1. uncovered (100) face of Si0.5Ge0.5, reconstructed into asymmetric dimers with primitive (2×2) periodicity, C atom (in C4H10Ga; bonded to 3 H and C; one of 2 alike) of reacted GaEt3 (split into C4H10Ga (on Ge) and C2H5 (on Si)), coverage 0.82 × 10¹⁴ cm⁻²: PBEsol ΔSCF on r²SCAN+rVV10 geometries (remark: not checked against measurements; one random arrangement of the alloy; other products may be lower) C 1s chemical shift ΔE_b against C with 3 H and one C as neighbours in triethylgallium vapour -0.92 eV
2. bare MgO(100), C atom (bonded to 2 H, N and C; one of 4 alike) of intact adsorbed Hf(NEtMe)4, coverage 0.71 per nm²: HSE06 ΔSCF on r²SCAN+rVV10 geometries (remark: not checked against measurements) C 1s chemical shift referenced to the carbon atom bonded to 2 H, N and C in the free tetrakis(ethylmethylamido)hafnium molecule -0.75 eV
3. bare GaN(10-10), C atom (in C2H5; bonded to 3 H and C; 2.4 Å above the adsorbate-free surface's top heavy atom) of reacted AlEt3 (split into C2H5Al (on Ga and N) and 2 × C2H5 (on Ga)), coverage 1.01 per nm²: PBEsol ΔSCF on r²SCAN+rVV10 geometries (remark: not checked against measurements; other products may be lower) ΔBE(C 1s) vs. C bonded to 3 H and C in AlEt3(g) -0.87 eV
4. SiO2/4H-SiC (polar faces, model 4), C atom (bonded to 1 H at 1.08 Å, 1 C at 1.55 Å and 2 Si at 1.85 to 1.93 Å; 1.2 Å from the defect's centre; 1.5 Å into the 4H-SiC from the interface at the Si face (0001) of 4H-SiC) at a regular C-C bond with added 2 F (charge 0; 0.4 Å into the 4H-SiC from the interface at the Si face (0001) of 4H-SiC) in a stack: PBEsol ΔSCF on HSE06 geometries (remark: atoms' shifts narrowly missed their lab check; one small model of the interface; a bond of the stack has broken; the named bond stays whole, and another breaks) C 1s XPS chemical shift from the mean binding energy in the defect-free 4H-SiC interior 0.38 eV, initial-state part of ΔE_B(C 1s) w.r.t. the mean E_B of interior sites in 4H-SiC with the defect absent -0.03 eV, core-hole screening component of the carbon 1s XPS shift from the mean peak position inside the 4H-SiC without the defect 0.41 eV
5. pristine Ru(0001), C atom (in CH3; bonded to 3 H, and to 3 Ru of the surface) of reacted Pt(MeCp)Me3 (split into C2H6Pt (on Ru), C6H7 (on Ru) and CH3 (on Ru)), coverage 0.99 × 10¹⁴ cm⁻²: r²SCAN ΔSCF on r²SCAN+rVV10 geometries (remark: not checked against measurements; other products may be lower) C 1s BE shift (adsorbate-free surface WF added, ref. C bonded to 3 H and Pt in MeCpPtMe3 gas) -0.02 eV
6. bare NiSi (010) substrate (Pnma axes, b < a, c), C atom (in C4H9S; bonded to 3 H and C) of reacted BuSH (split into C4H9S (on Si) and H (on Si)), coverage 0.89 × 10¹⁴ cm⁻²: RPBE ΔSCF on r²SCAN+rVV10 geometries (remark: not checked against measurements; the thin slab distorts; the surface is metastable, as it has a lower form; other products may be lower; the hole is probably overscreened in this small cell) core-level C 1s binding-energy shift (relative to C bonded to 3 H and C in gaseous BuSH, after adding the adsorbate-free surface's work function) -0.85 eV
7. hydroxylated m-HfO2(-111) with terminal and bridging OH coverages of 2.3 and 2.3 nm⁻², C atom (in C7H11NZr; bonded to H, 2 C and Zr; one of 5 alike) of the adsorbed product of the step O-H* + O-Zr(C5H5)(NMe2)2* → (O)2Zr(C5H5)(NMe2)* + HNMe2 (earlier: ZrCp(NMe2)3 binds at O-H and loses NMe2 as HNMe2), coverage 0.76 × 10¹⁴ cm⁻²: PBEsol ΔSCF on r²SCAN+rVV10 geometries (remark: not checked against measurements; the product may have lower forms) ΔE_B(C 1s) relative to C(H, 2 C, Zr) in gaseous ZrCp(NMe2)3 -0.47 eV
8. monoclinic zirconium oxide, Ca-C pair (Ca_Zr–C_O), charge -2, on the O site with 3 Zr at 2.05 to 2.16 Å, atom: C with 1 O at 1.54 Å and 3 Zr at 2.18 to 2.38 Å, part of the defect: r²SCAN ΔSCF (remark: such values missed their lab check; less sure, as charge may have moved towards the hole) C 1s binding energy minus that of interstitial carbon in charge state +4 -9.88 eV, final-state component of the C 1s CLS (vs. C_i with q = +4) -1.50 eV
9. bare, unpassivated (1-102) surface of the α polymorph of Al2O3, C atom (in C5H7O2; bonded to 3 H and C; one of 2 alike) of reacted acetylacetone (enol) (split into C5H7O2 (on Al) and H (on O)), coverage 0.82 × 10¹⁴ cm⁻²: PBEsol ΔSCF on r²SCAN+rVV10 geometries (remark: not checked against measurements; other products may be lower) C 1s binding energy shift referenced to gas-phase 2,4-pentanedione (C bonded to 3 H and C), mean over 2 such atoms -0.66 eV
10. structurally distorted (100)-oriented cubic TaN with a bare surface, C atom (bonded to H and 3 F) of intact adsorbed CHF3, coverage 0.65 × 10¹⁴ cm⁻²: r²SCAN ΔSCF on r²SCAN+rVV10 geometries (remark: not checked against measurements; the thin slab distorts; the surface is metastable, as it has a lower form; the slab is probably too thin, so it may be 0.4 eV off) ΔBE(C 1s) vs. C bonded to H and 3 F in CHF3(g) (adsorbate-free surface work function added) -2.72 eV, initial-state part of the C 1s shift (relative to C bonded to H and 3 F in gaseous CHF3, after adding the adsorbate-free surface's work function) 0.54 eV, final-state (screening) part of the C 1s shift (relative to C bonded to H and 3 F in gaseous CHF3, after adding the adsorbate-free surface's work function) -3.26 eV
11. hydroxylated anatase TiO2(001), with 4.7 terminal OH per nm², C atom (bonded to 3 H and O; one of 4 alike) of intact adsorbed Hf(OMe)4, coverage 0.78 per nm²: HSE06 ΔSCF on r²SCAN+rVV10 geometries (remark: not checked against measurements; the real surface's full reconstruction is left out) C 1s binding energy shift relative to C bonded to 3 H and O in gas-phase Hf(OMe)4 -0.14 eV
12. bare Cu(111), C atom (bonded to 3 H and O; one of 2 alike) of intact adsorbed SiMe2(OMe)2, coverage 1.14 per nm²: r²SCAN ΔSCF on r²SCAN+rVV10 geometries (remark: not checked against measurements; the hole is probably overscreened in this small cell) core-level C 1s binding-energy shift (relative to C bonded to 3 H and O in gaseous SiMe2(OMe)2, after adding the adsorbate-free surface's work function) -0.57 eV, final-state (screening) part of the C 1s shift (relative to C bonded to 3 H and O in gaseous SiMe2(OMe)2, after adding the adsorbate-free surface's work function) -2.22 eV
13. TiN(100) (clean surface), C atom (in C6H14N; bonded to 3 H and C; one of 4 alike) of the adsorbed product of the step SiH3(NiPr2) → SiH3* + NiPr2*, coverage 0.86 × 10¹⁴ cm⁻²: RPBE ΔSCF on r²SCAN+rVV10 geometries (remark: not checked against measurements; the product may have lower forms; the hole is probably overscreened in this small cell) work-function-corrected C 1s BE shift (adsorbate-free surface Φ added) relative to C bonded to 3 H and C in gas-phase SiH3(NiPr2) -2.34 eV
14. pristine Ir(111), C atom (in CO; bonded to O, and to Ir of the surface; one of 2 alike) of reacted dicobalt hexacarbonyl tert-butylacetylene (split into C10H9Co2O4 (on Ir), 2 × CO (on Ir) and H (on Ir)), coverage 0.63 × 10¹⁴ cm⁻²: PBEsol ΔSCF on r²SCAN+rVV10 geometries (remark: not checked against measurements; other products may be lower) core-level C 1s binding-energy shift (relative to C bonded to O and Co in gaseous CCTBA, a mean over 6 such atoms, after adding the adsorbate-free surface's work function) -1.30 eV
15. Si(100)-(2×1), with one Cl on each dimer atom, C atom (in CH2; bonded to 2 H, and to 2 Si of the surface) of reacted CH2 (inserted into a surface Si-Si bond), coverage 0.85 per nm²: PBEsol ΔSCF on r²SCAN+rVV10 geometries (remark: not checked against measurements; other products may be lower) C 1s chemical shift referenced to the carbon atom bonded to 4 H in the free CH4 molecule -1.72 eV
16. gaseous tert-butanol (tBuOH), C atom (bonded to O and 3 C), single molecule in vacuum: all-electron r²SCAN ΔSCF on r²SCAN+rVV10 geometries C 1s chemical shift referenced to the carbon atom bonded to 4 H in the free CH4 molecule 1.33 eV
17. 4H-carborundum (P6_3mc, hexagonal), F-Ge pair (F_i–Ge_Si), 4H polytype, charge -1, on the Si site with 4 C at 1.88 to 1.89 Å, atom: C with 3 Si at 1.83 to 1.93 Å, 1 Ge at 1.98 Å and 1 F at 2.27 Å, 2.0 Å from the defect: HSE06 ΔSCF on r²SCAN geometries (remark: such values missed their lab check) C 1s core-level shift relative to the same site in the perfect crystal -0.55 eV, ΔE_B(C 1s) relative to the perfect-crystal C site average -0.58 eV
18. pristine CoSi2(111) terminated by a complete Si–Co–Si triple layer, C atom (bonded to 3 H and N; one of 6 alike) of intact adsorbed SiH(NMe2)3, coverage 0.91 × 10¹⁴ cm⁻²: r²SCAN ΔSCF on r²SCAN+rVV10 geometries (remark: not checked against measurements; at best metastable, as a reacted form is lower; the hole is probably overscreened in this small cell) ΔBE(C 1s) vs. C bonded to 3 H and N in SiH(NMe2)3(g) (adsorbate-free surface work function added) 0.27 eV
19. β-Si3N4 (0001) with surface densities of 6.0 nm⁻² for NH2 and 6.0 nm⁻² for NH, C atom (in a molecule with no bond to the surface; bonded to 2 H, N and C) of intact adsorbed (3-aminopropyl)triethoxysilane, coverage 0.67 × 10¹⁴ cm⁻²: HSE06 ΔSCF on r²SCAN+rVV10 geometries (remark: not checked against measurements) core-level C 1s binding-energy shift (relative to C bonded to 2 H, N and C in gaseous APTES) -0.96 eV
20. bare W(110), C atom (bonded to 3 C, and to W of the surface) of intact adsorbed Pt(MeCp)Me3, coverage 0.88 per nm²: r²SCAN ΔSCF on r²SCAN+rVV10 geometries (remark: not checked against measurements; partly dissociated, with a bond stretched by over 18%; at best metastable, as a reacted form is lower) core-level C 1s binding-energy shift (relative to C bonded to 3 C and Pt in gaseous Pt(MeCp)Me3, after adding the adsorbate-free surface's work function) -1.01 eV, initial-state part of the C 1s shift (relative to C bonded to 3 C and Pt in gaseous Pt(MeCp)Me3, after adding the adsorbate-free surface's work function) 1.53 eV, final-state (screening) part of the C 1s shift (relative to C bonded to 3 C and Pt in gaseous Pt(MeCp)Me3, after adding the adsorbate-free surface's work function) -2.54 eV
21. RuAl(110) (clean surface), C atom (bonded to 3 H and Al, and to Ru of the surface) of intact adsorbed AlMe2(OiPr), coverage 1.00 × 10¹⁴ cm⁻²: r²SCAN ΔSCF on r²SCAN+rVV10 geometries (remark: not checked against measurements; at best metastable, as a reacted form is lower) core-level C 1s binding-energy shift (relative to C bonded to 3 H and Al in gaseous AlMe2(OiPr), 1.95 Å from its heavy neighbour, after adding the adsorbate-free surface's work function) -1.22 eV, initial-state part of the C 1s shift (relative to C bonded to 3 H and Al in gaseous AlMe2(OiPr), 1.95 Å from its heavy neighbour, after adding the adsorbate-free surface's work function) 1.66 eV, final-state (screening) part of the C 1s shift (relative to C bonded to 3 H and Al in gaseous AlMe2(OiPr), 1.95 Å from its heavy neighbour, after adding the adsorbate-free surface's work function) -2.88 eV
22. bare (111) slab of bixbyite-phase In2O3, C atom (bonded to 3 H and N; one of 4 alike) of intact adsorbed SiMe2(NMe2)2, coverage 0.56 × 10¹⁴ cm⁻²: HSE06 ΔSCF on r²SCAN+rVV10 geometries (remark: not checked against measurements) C 1s XPS chemical shift vs. C bonded to 3 H and one N in gas-phase BDMADMS 0.53 eV
23. (101)-oriented α-cristobalite SiO2 with a single-silanol surface concentration of 4.9 × 10¹⁴ cm⁻², C atom (in C4H12NO3Si; bonded to 3 H and C; one of 2 alike) of the adsorbed product of the step O-SiH2(NEt2)* + O3 → O-SiH(NEt2)(OOOH)* (earlier: SiH2(NEt2)2 binds at O-H and loses NEt2 as HNEt2), coverage 0.61 × 10¹⁴ cm⁻²: r²SCAN ΔSCF on r²SCAN+rVV10 geometries (remark: not checked against measurements; the product may have lower forms) ΔBE(C 1s) relative to the C bonded to 3 H and C in gaseous bis(diethylamino)silane 0.03 eV, initial-state part of the C 1s shift (relative to C bonded to 3 H and C in gaseous SiH2(NEt2)2) 0.58 eV, final-state (screening) part of the C 1s shift (relative to C bonded to 3 H and C in gaseous SiH2(NEt2)2) -0.55 eV
24. Mo(110)-(2×1)-O (θ = 1/2, 3-fold hollow sites), C atom (in C12H30HfN3; bonded to 2 H, N and C; one of 6 alike) of reacted Hf(NEt2)4 (split into C12H30HfN3 (on O) and C4H10N (on Mo)), coverage 0.55 × 10¹⁴ cm⁻²: r²SCAN ΔSCF on r²SCAN+rVV10 geometries (remark: not checked against measurements; other products may be lower) core-level C 1s binding-energy shift (relative to C bonded to 2 H, N and C in gaseous Hf(NEt2)4, a mean over 8 such atoms, after adding the adsorbate-free surface's work function) -0.11 eV, initial-state part of the C 1s shift (relative to C bonded to 2 H, N and C in gaseous Hf(NEt2)4, a mean over 8 such atoms, after adding the adsorbate-free surface's work function) 1.16 eV, final-state (screening) part of the C 1s shift (relative to C bonded to 2 H, N and C in gaseous Hf(NEt2)4, a mean over 8 such atoms, after adding the adsorbate-free surface's work function) -1.27 eV
25. hydroxyl-terminated beta-Ga2O3 (010) surface carrying 5.8 OH/nm² at terminal sites and 5.8 OH/nm² at bridging sites, C atom (in C6H18N3Ti; bonded to 3 H and N; one of 6 alike) of the adsorbed product of the step O-H* + Ti(NMe2)4 → O-Ti(NMe2)3* + HNMe2, coverage 0.73 × 10¹⁴ cm⁻²: PBEsol ΔSCF on r²SCAN+rVV10 geometries (remark: not checked against measurements; the product may have lower forms) core-level C 1s binding-energy shift relative to C bonded to 3 H and N in gaseous Ti(NMe2)4, a mean over 8 such atoms -0.34 eV
26. clean C54 TiSi2(001) surface, C atom (bonded to F, and to 2 Si and 2 Ti of the surface) of intact adsorbed CF, coverage 0.64 × 10¹⁴ cm⁻²: PBEsol ΔSCF on r²SCAN+rVV10 geometries (remark: not checked against measurements; the thin slab distorts; the surface is metastable, as it has a lower form; at best metastable, as a reacted form is lower) C 1s BE shift from C with 4 bonded H neighbors in CH4 vapor (WF of the adsorbate-free surface added) -2.04 eV
27. pristine Al(111), C atom (in C12H10Co2O6; bonded to 3 H and C; one of 3 alike) of reacted dicobalt hexacarbonyl tert-butylacetylene (rearranged), coverage 0.91 × 10¹⁴ cm⁻²: RPBE ΔSCF on r²SCAN+rVV10 geometries (remark: not checked against measurements; other products may be lower; the hole is probably overscreened in this small cell; a charge-transfer final state, so the main line may lie higher) core-level C 1s binding-energy shift (relative to C bonded to 3 H and C in gaseous CCTBA, after adding the adsorbate-free surface's work function) -1.20 eV
28. InAs(110) (clean surface), C atom (in C2H6In; bonded to 3 H and In; one of 2 alike) of the adsorbed product of the step InMe3 → InMe2* + Me*, coverage 0.64 × 10¹⁴ cm⁻²: r²SCAN ΔSCF on r²SCAN+rVV10 geometries (remark: not checked against measurements; the product may have lower forms) shift in carbon 1s binding energy from that of carbon bonded to 3 H and In in trimethylindium vapour -0.83 eV, ground-state (initial-state) contribution to the C 1s binding-energy shift relative to C bonded to 3 H and In in gaseous InMe3 1.04 eV, core-hole screening contribution to the carbon 1s shift relative to C bonded to 3 H and In in gaseous InMe3 -1.87 eV
29. molybdenite (molybdenum(IV) sulfide) (P6_3/mmc, hexagonal), P-C pair (P_S–C_S), 2H polytype, at the measured lattice, charge -1, atom: C with 3 Mo at 2.01 Å and 1 P at 2.10 Å, part of the defect: HSE06 ΔSCF on r²SCAN geometries (remark: such values missed their lab check) C 1s binding energy minus that of carbon substituting for sulfur in charge state -2 1.91 eV
30. hexagonal La2O3(0001) hydroxylated to 10.0 OH groups/nm², C atom (in C4H10AlO; bonded to 3 H and Al) of the adsorbed product of the step O-H* + AlMe2(OiPr) → O-AlMe(OiPr)* + CH4, coverage 0.83 × 10¹⁴ cm⁻²: r²SCAN ΔSCF on r²SCAN+rVV10 geometries (remark: not checked against measurements; one of several forms of this termination; the surface is metastable, as it has a lower form; the product may have lower forms; a little less sure, as it converged slowly) ΔBE(C 1s) vs. C bonded to 3 H and Al in AlMe2(OiPr)(g) -1.93 eV, C 1s CLS, final-state part, vs. C bonded to 3 H and Al in AlMe2(OiPr)(g) -1.00 eV
31. p(2×2) asymmetric-dimer reconstruction of clean Ge(100), C atom (bonded to H and 2 C, and to Ge of the surface) of intact adsorbed Pt(MeCp)Me3, coverage 0.78 × 10¹⁴ cm⁻²: PBEsol ΔSCF on r²SCAN+rVV10 geometries (remark: not checked against measurements; partly dissociated, with a bond stretched by over 18%; at best metastable, as a reacted form is lower) core-level C 1s binding-energy shift (relative to C bonded to H, 2 C and Pt in gaseous Pt(MeCp)Me3, 1.41, 1.43 and 2.33 Å from its heavy neighbours) -1.13 eV
32. (0001) face of wurtzite-structure ZnO after hydroxylation, carrying 5.6 OH bridges per nm², C atom (bonded to 3 H and N; C-N 1.45 Å; one of 4 alike) of intact adsorbed HfCp(NMe2)3, coverage 0.92 × 10¹⁴ cm⁻²: HSE06 ΔSCF on r²SCAN+rVV10 geometries (remark: not checked against measurements; the slab has an unscreened polarization field; partly dissociated, with a bond stretched by over 18%; a bond of the surface opens) C 1s core-level shift relative to C bonded to 3 H and one N in gas-phase CpHf(NMe2)3 -2.97 eV